DFT results

Crystal; Case; Theory; Remark; Log10 of the rate constant of the reaction from the adsorbed state in s⁻¹ (250 °C)
Ru (0001), bare; "reaction Ru(tmm)(CO)3 → Ru(tmm)(CO)3* (between the inhibitors; Ru(tmm)(CO)3 = tricarbonyl(trimethylenemethane)ruthenium) at a full inhibitor layer of butyl(dimethylamino)dimethylsilane (bound by SiMe2(nBu)(NMe2) → SiC8H20N* + ½ H2; 1.9 per nm²), 1.57 nm² cell, gas at 10 Pa"; transition-state theory on rev-vdW-DF2//r2SCAN+rVV10; "not checked against measurements; from a constrained structure, not a true saddle; the inhibitors move aside, over an unknown barrier; the top may be a constrained point on the way into the layer; with estimated vibrations"; 8.9
amorphous HfO2 surface with an OH density of 6.7 nm⁻²; "reaction Hf(NMe2)4 → HfC8H24N4(H)* (in which the surface's O-H bond parts, with what it took from the surface in brackets; Hf(NMe2)4 = tetrakis(dimethylamido)hafnium) at a full inhibitor layer of octylphosphonic acid (bound by OctPO3H2 + OH* → PC8H17O3* + H* + H2O; 5.0 per nm²), 1.19 nm² cell, gas at 10 Pa"; transition-state theory on optB88-vdW//r2SCAN+rVV10; "not checked against measurements; from a constrained structure, not a true saddle; one patch of a glass that a learned potential made; the reference layer relaxed to a lower form; with estimated vibrations"; -92.1
Cu (111), bare; "reaction [C2H5O]* + HfCl4 → Cl* + [C2H5O]HfCl3 at a full inhibitor layer of ethanol (bound by EtOH → C2H5O* + ½ H2; 4.7 per nm²), 1.48 nm² cell, gas at 10 Pa"; transition-state theory on rev-vdW-DF2//r2SCAN+rVV10; "not checked against measurements; a lower path may exist; from a constrained structure, not a true saddle; the top may be a constrained point on the way into the layer; with estimated vibrations"; 9.0
W (110), bare; "reaction HfCp(NMe2)3 → C11H22HfN3* + H* (by C-H scission; HfCp(NMe2)3 = (cyclopentadienyl)tris(dimethylamido)hafnium) at a full inhibitor layer of hexanethiol (bound by HexSH → C6H13S* + ½ H2; 6.1 per nm²), 1.48 nm² cell, gas at 10 Pa"; transition-state theory on optB88-vdW//r2SCAN+rVV10; "not checked against measurements; from a constrained structure, not a true saddle; other bonds change too; the inhibitors move aside, over an unknown barrier; with estimated vibrations"; -112.0
methylated a-SiO2 slab modeling SiOCH, bearing 2.8 Si-CH3 groups and 1.4 OH groups per nm²; "reaction [C2H3O2]* + CoCp(CO)2 → [C2H3O2]Co(C5H5)(CO)* + CO (CoCp(CO)2 = dicarbonyl(cyclopentadienyl)cobalt) at a full inhibitor layer of acetic acid (bound by AcOH + OH* → C2H3O2* + H2O; 0.7 per nm²), 1.45 nm² cell, gas at 10 Pa"; transition-state theory on optB88-vdW//r2SCAN+rVV10; "not checked against measurements; one patch of a glass that a learned potential made; the slab may have a lower form; with estimated vibrations"; -8.6